First-principles data

TaNO (C2/m); r²SCAN; direction-averaged optical dielectric constant: 6.715; long-wavelength index of refraction (isotropic average): 2.591